DFT results

1. Ca2RuPdN in P4/mmm: r2SCAN volume 18.2 Å³ per atom
2. SnAl2Au2 in #194: r2SCAN energy of formation -0.33 eV per atom
3. Al4Pd2IrLa in #166: r2SCAN states at the Fermi level per eV per atom of its element (La 5d) 0.73, states at the Fermi level per eV per atom of its element (La 4f) 0.12, states at the Fermi level per eV per atom of its element (Ir 5d) 0.38, states at the Fermi level per eV per atom of its element (Pd 4d) 0.19, states at the Fermi level per eV per atom of its element (Al 3p) 0.24
4. KCmW2O8 in #15: r2SCAN electron mass (at 4° from [10−1]) 2.6 m_e, electron mass (at 21° from [101]) 3.7 m_e, electron mass (along b) 19 m_e
5. Pt3Ir2Rh3 in #71: r2SCAN energy of formation 0.00 eV per atom
6. CoSnF6·6H2O in P-1: r²SCAN+U+rVV10 site moments (Co) 2.65 μB
7. HgPa in #187: r2SCAN states at the Fermi level per eV per atom of its element (Pa 6d) 0.63, states at the Fermi level per eV per atom of its element (Pa 5f) 1.99, states at the Fermi level per eV per atom of its element (Hg 5d) 0.028
8. Al2Fr2As2O7 in #44: r2SCAN quadrupole coupling size (As) 184 MHz, highest NQR line (As) 92.2 MHz
9. SnAl2Sc8 in #12: r2SCAN states at Fermi level with spin-orbit coupling 0.61 per eV per atom
10. Ga2Mg3Sr4 in #12: r2SCAN electrons per atom (filled shells, Ga 4s) 1.7, band centre from the Fermi level (filled shells, Ga 4s) -5.87 eV, electrons per atom (filled shells, Ga 4p) 3.5, band centre from the Fermi level (filled shells, Ga 4p) -1.53 eV
11. PbAgLi2Cl6 in #15: r²SCAN+rVV10 nearest neighbours (Li–Cl) 2.31 Å, nearest neighbours (Ag–Cl) 2.43 Å, nearest neighbours (Pb–Cl) 2.97 Å
12. Ga2Zr2La in #139: r2SCAN colour CIELAB (L*) 75, colour CIELAB (a*) -5, colour CIELAB (b*) 1, colour CIELAB (C*) 5
13. Sn4PtPdLa2 in #38: r2SCAN colour CIELAB (L*) 75, colour CIELAB (a*) 2, colour CIELAB (b*) 0.00, colour CIELAB (C*) 2
14. Zn5IrNi6 in #71: r2SCAN reflectance (450 nm) 53 %, reflectance (550 nm) 64 %, reflectance (633 nm) 68 %, reflectance (650 nm) 68 %
15. Mg4IrBi in C2/c: r2SCAN interband ε2 (3 eV) 14, interband ε2 (5 eV) 5.5
16. RbSrAsCl6 in P312: r²SCAN+rVV10 mean electron mass 1.70 electron masses